r²SCAN predicts that V2Pd3 in Immm has a maximum magnetic moment on an individual atom of 1.77 μB, a Js of 0.00 T, an absolute value of the spin polarization at EF of 0.00 % and an energy gain of the FM state over the most stable alternative spin configuration of -141 meV per magnetic atom.
r²SCAN gives the (001) surface of KNa2LiGe2Si2 in Pnma a γ_surf of 0.26 J/m².
HSE06, with r2SCAN's spin-orbit correction predicts that In3Te4Br in Cm has a theoretical absorber band gap in the cell of 1.21 eV.
r²SCAN gives the (210) surface of Hf9Zn7 in Pm-3m a γ_surf of 2.00 J/m².
r²SCAN predicts that Cu4MgO3 in Pm has a ρ of 6.37 g/cm3, a cohesive energy per atom of 4.28 eV per atom and a DOS at EF of 0.169 per eV per atom.
r²SCAN predicts that W2FePd in P-1 has a ρ of 14.82 g/cm3, a formation energy ΔEcp relative to the most competing phases of 28 meV/atom, a cohesive energy per atom of 6.21 eV per atom and a DOS at EF of 0.47 per eV per atom.
r²SCAN predicts that Ru34SiO2 in P-3m1 has a ΔHf of -0.16 eV per atom.
diffusion Monte Carlo on cohesion (with LDA's fixed nodes) predicts that Be13Si2P6 in I-43m has an E_coh (DMC) of 3.57 eV per atom.